DFT results

With r2SCAN, we obtain for eta-AuSn4 (space group Ccce, orthorhombic) (uniaxial strain ∥ [100]: +1.2%) a maximum distance from Au to its first-shell neighbors of 2.901 Å and an average strain perpendicular to the loading direction of -0.425 %.
Calculations on AuS2Cl (space group C2221, orthorhombic) (uniaxial strain ∥ [100]: -1%) with HSE06+D3 yield a maximum distance from Au to its first-shell neighbors of 2.459 Å and an average strain perpendicular to the loading direction of 0.304 %.
With r2SCAN, we obtain for SrAuSn2 (space group Cmcm, orthorhombic) (uniaxial strain ∥ [100]: +1%) a maximum distance from Au to its first-shell neighbors of 2.845 Å and an average strain perpendicular to the loading direction of -0.270 %.
Calculations on Cu7PtAu (space group Imm2, orthorhombic) ((100) in-plane biaxial strain of +2.4%) with r2SCAN yield a maximum distance from Au to its first-shell neighbors of 2.736 Å and an out-of-plane strain normal to (100) of -2.229 %.